DFT results

According to RPBE ΔSCF on r2SCAN+rVV10 geometries, a surface Rh atom (bonded to 9 Rh, and to C and Co of the adsorbate; 0.1 Å above the adsorbate-free surface's top heavy atom) beside the adsorbed product of the step CoCp(CO)2 → Co(C5H5)(CO)* + CO* on uncovered (111) face of rhodium (at a coverage of 1.01/nm²) (remark: its lab check passed, but had no case like this; the product may have lower forms) has a core-level Rh 3d5/2 binding energy (from the Fermi level, calibrated to one measured line) of 307.03 eV and a core-level Rh 3d5/2 binding-energy shift (relative to the substrate's own line) of -0.19 eV.